Calculated properties

| crystal | space group | theory | result |
|---|---|---|---|
| orthorhombic TiP2S6(110) with an orthorhombic Ti9Se2(010) overlayer | - | r2SCAN+rVV10 | minimum atom–atom distance between film and substrate 2.27 Å; dipole-induced potential shift at the interface -1.52 eV |
| MoSi2-type OsAl2(101)/hexagonal MoTe2(0001) junction | - | r2SCAN+rVV10 with HSE06 band edges | valence band offset (film relative to the substrate) 0.569 eV; conduction band offset (film relative to the substrate) 0.394 eV |
| antifluorite K2Te(111)/hexagonal Al5C3N(0001) junction | - | r2SCAN+rVV10 with HSE06 band edges | valence band offset (film relative to the substrate) -0.422 eV; conduction band offset (film relative to the substrate) 0.0583 eV |
| TiMoP | P-62m | r²SCAN | magnetic moment 0.00 μ_B/atom |